Simulation summary

otherwise H-passivated Si(001)-2×1 surface with rebonded SB steps, reaction SiH2Cl2(g) → SiHCl2* + H* (dissociative adsorption) at the two atoms of the upper terrace's last dimer (bare Si and bare Si), 4.73 nm² surface cell
functional: HSE06-D3(BJ)//r2SCAN+rVV10
remark: not checked against measurements
adsorption energy before reaction (negative if bound): -0.46 eV
reaction energy (from the separated reactants to the product): -2.51 eV

hydroxylated (101) surface of α-cristobalite SiO2, 4.9 OH nm⁻², all single silanols, reaction O-AlMe(OiPr)* + H → O-Al(OiPr)(CH2)* + H2 (hydrogen abstraction by a radical; following O-H* + AlMe2(OiPr) → O-AlMe(OiPr)* + CH4; the grafted Al is bonded to one O and one OH of the surface), 1.63 nm² surface cell
functional: rev-vdW-DF2//r2SCAN+rVV10
remark: not checked against measurements
adsorption energy before reaction (negative if bound): -0.08 eV
reaction energy (from the separated reactants to the separated products): -0.21 eV
reaction energy (from the separated reactants to the adsorbed products, before desorption): -0.29 eV
desorption energy of the gaseous product: 0.08 eV

Si0.5Ge0.5(100)(2×1) with one H per dimer atom, etch step (*Ge)(*GeH)(*Si)SiH + H2O(g) → (*Ge)(*Si)SiH(OH) + *GeH2 (H2O breaking the Si-Ge dimer bond), initial Si site coordination: 1 H at 1.49 Å + 1 Si at 2.36 Å + 2 Ge at 2.40/2.45 Å, A_cell = 1.22 nm²
functional: ωB97M-V//r2SCAN+rVV10
remark: not checked against measurements; one random arrangement of the alloy
adsorption energy before reaction (negative if bound): -0.19 eV
reaction energy (from the separated reactants to the product): -0.79 eV
reaction energy (from the separated reactants to the product, at the best site found): -0.81 eV

β-Si3N4(10-10) with 4.5 NH2 and 4.5 NH per nm², reaction N-H* + SiMe3(NMe2) → N-SiMe3* + HNMe2 (first ligand exchange), 1.32 nm² cell
functional: HSE06-D3(BJ)//r2SCAN+rVV10
remark: not checked against measurements
adsorption energy before reaction (negative if bound): -0.80 eV
reaction energy (from the separated reactants to the separated products): -0.16 eV
reaction energy (from the separated reactants to the separated products, at the best site found): -0.28 eV
reaction energy (from the separated reactants to the adsorbed products, before desorption): -0.65 eV
desorption energy of the gaseous product: 0.49 eV

AlN(10-10), with one NH2 on each top Al and one H on each top N, reaction N-H* + AlCl3 → N-AlCl2* + HCl (first ligand exchange), 0.93 nm² cell
functional: ωB97M-V//r2SCAN+rVV10
remark: not checked against measurements
adsorption energy before reaction (negative if bound): -2.50 eV
reaction energy (from the separated reactants to the separated products): -1.06 eV
reaction energy (from the separated reactants to the separated products, at the best site found): -1.62 eV
reaction energy (from the separated reactants to the adsorbed products, before desorption): -2.16 eV
desorption energy of the gaseous product: 1.11 eV

4H-SiC (000-1) surface with the remaining sites H-covered, reaction H2(g) + Cl* → H* + HCl(g) (exchange with a surface group; the two bonds swap partners) at a surface C atom, H on an adjacent C, 0.98 nm² surface cell
functional: RPBE//r2SCAN+rVV10
remark: not checked against measurements
adsorption energy before reaction (negative if bound): 0.01 eV
reaction energy (from the separated reactants to the separated products): -0.95 eV
reaction energy (from the separated reactants to the adsorbed products, before desorption): -0.89 eV
desorption energy of the gaseous product: -0.05 eV

H-capped In0.5Ga0.5P(001)-2×2, reaction Mg(C5H5)2(g) + H* → MgC5H5* + C5H6(g) (exchange with a surface group; the molecule's C atom bonds to the surface group's H atom, and the rest of the molecule stays on the surface) at a surface P atom, one H per dimer, 1.28 nm² cell
functional: ωB97M-V//r2SCAN+rVV10
remark: not checked against measurements; one random arrangement of the alloy
adsorption energy before reaction (negative if bound): -1.04 eV
reaction energy (from the separated reactants to the separated products): 0.10 eV
reaction energy (from the separated reactants to the adsorbed products, before desorption): -0.31 eV
desorption energy of the gaseous product: 0.41 eV

HfF4 surface with (100) orientation, ligand transfer F* + Hacac → acac* + HF, which hands acac to a top Hf atom (originally bonded to 6 F), 1.52 nm² surface cell
functional: RPBE//r2SCAN+rVV10
remark: not checked against measurements
adsorption energy before reaction (negative if bound): -0.38 eV
reaction energy (from the separated reactants to the separated products): -0.05 eV
reaction energy (from the separated reactants to the adsorbed products, before desorption): 0.11 eV
desorption energy of the gaseous product: -0.16 eV
reaction energy (from the separated reactants to the separated products, in the surface's lowest form found): -0.09 eV

clean (110) surface of RuAl, etch step CHF3(g) → CHF2 (on 2 Ru) + F (on 1 Al and 1 Ru) (CHF3 breaking its C-F bond), 1.00 nm² surface cell
functional: RPBE//r2SCAN+rVV10
remark: not checked against measurements; its electronic state is in doubt; r2SCAN+rVV10's magnetism here may be an artefact
adsorption energy before reaction (negative if bound): 0.11 eV
reaction energy (from the separated reactants to the product): -0.15 eV

α-AlF3(01-12) with one extra AlF3 formula unit, ligand transfer F* + Si(CH3)4 → CH3* + SiF(CH3)3, which hands CH3 to the added Al atom (originally bonded to 5 F), 1.92 nm² surface cell
functional: ωB97M-V//r2SCAN+rVV10
remark: not checked against measurements
adsorption energy before reaction (negative if bound): -0.88 eV
reaction energy (from the separated reactants to the adsorbed products, before desorption): -1.07 eV
reaction energy (from the separated reactants to the separated products, in the surface's lowest form found): 0.13 eV

hydroxylated α-Al2O3(0001) slab bearing 15.3 bridge-bonded OH per nm², etch step *Al + *OH + HCl(g) → *Al-Cl + H2O(g) (HCl turning OH into H2O), 1.37 nm² surface cell
functional: r2SCAN+rVV10
remark: not checked against measurements
adsorption energy before reaction (negative if bound): -0.50 eV
reaction energy (from the separated reactants to the separated products): 0.36 eV

InF3(01-12), ligand transfer F* + SiCl4 → Cl* + SiFCl3, which hands Cl to a top In atom (originally bonded to 6 F), 1.17 nm² cell
functional: HSE06-D3(BJ)//r2SCAN+rVV10
remark: not checked against measurements
adsorption energy before reaction (negative if bound): -0.47 eV
reaction energy (from the separated reactants to the separated products): -0.88 eV
reaction energy (from the separated reactants to the adsorbed products, before desorption): -1.09 eV
desorption energy of the gaseous product: 0.21 eV

bare Mo(110) surface, reaction Ti(NMe2)4 → Ti(NMe2)3* + NMe2* (dissociative adsorption), 1.12 nm² surface cell
functional: RPBE//r2SCAN+rVV10
remark: not checked against measurements
adsorption energy before reaction (negative if bound): 0.04 eV
reaction energy (from the separated reactants to the product): 0.37 eV
reaction energy (from the separated reactants to the product, at the best site found): -0.47 eV

otherwise bare GaN(11-20), reaction NH3(g) + C2H5* → NH2* + C2H6(g) (exchange with a surface group; the molecule's H atom bonds to the surface group's C atom, and the rest of the molecule stays on the surface) at a surface Ga atom, H on an adjacent N, 1.14 nm² surface cell
functional: ωB97M-V//r2SCAN+rVV10
remark: not checked against measurements
adsorption energy before reaction (negative if bound): -1.43 eV
reaction energy (from the separated reactants to the separated products): -0.44 eV
reaction energy (from the separated reactants to the adsorbed products, before desorption): -0.86 eV
desorption energy of the gaseous product: 0.42 eV

monolayer MoS2, with one top S in 16 missing, etch step SF6(g) → F (on 3 Mo) + SF5 (near the surface, with no covalent bond to it), where the SF5 is held as an anion (SF6 breaking its S-F bond), 1.40 nm² surface cell
functional: RPBE//r2SCAN+rVV10
remark: not checked against measurements
adsorption energy before reaction (negative if bound): 0.14 eV
reaction energy (from the separated reactants to the product): -0.36 eV

Ge(100)-(2×1), with one Cl on each dimer atom, etch step (*Ge)2(*GeCl)GeCl + NH3(g) → (*Ge)2(*GeCl)Ge(NH2) + HCl(g) (NH3 replacing Cl), 1.28 nm² cell
functional: HSE06-D3(BJ)//r2SCAN+rVV10
remark: not checked against measurements
adsorption energy before reaction (negative if bound): -0.39 eV
reaction energy (from the separated reactants to the separated products): 0.63 eV
reaction energy (from the separated reactants to the adsorbed products, before desorption): 0.38 eV
desorption energy of the gaseous product: 0.25 eV